DFT (LDA) gives LiFeI<sub>4</sub> (space group P2/m) (NM calculation) a near-Fermi-level density of states (DOS, window half-width ≈ 0.4 eV) of 1.233 states/eV per atom.